Simulation summary

[GGA-PBEsol] rhombohedral ordered PbS₀.₅Te₀.₅ in R3̄m, No. 166: unit-cell edge length a = 4.362 angstrom, cell length c = 21.34 angstrom
[GGA-PBE] LiCu2Sn in P63/mmc, (10-10) surface, 7.3 Å film: calculated band gap Eg = 0.00 eV
[GGA-PBE] monoclinic Co₂Al₅ in C2/m, No. 12, (110)-oriented surface, film thickness 10.4 Å (remark: doubtful: it includes the strain energy of another functional's geometry): surface energy per unit area = 1.70 J/m2
[GGA-PBE] GaAl3P3As in Pmm2, neutral Ga vacancy, 32-atom cell (remark: doubtful: the moment doesn't fit the electron count, so bands are partly filled on this k-mesh): M_tot per cell = 1.369 μB, maximum atom-resolved spin moment = 0.188 μB
[MACE-MPA-0 (machine-learned potential)] monoclinic ordered In₀.₃₇₅Ga₀.₆₂₅As in Cm, No. 8: cell volume per atom = 25.9 Å^3/atom
[GGA-PBEsol] SrSi₂, (001) surface slab, about 8 Å thick, with lead in place of the outermost silicon: WF = 3.70 eV
[PET-OMat-S (machine-learned potential)] tetragonal Ta₃B₂ in P4/mbm, No. 127: enthalpy of formation = -0.67 eV/atom
[GGA-PBEsol] AgCu, (001) surface slab, thickness t ≈ 9 Å: electronic density of states near the Fermi level (within about 0.2 eV) = 0.286 states/eV per atom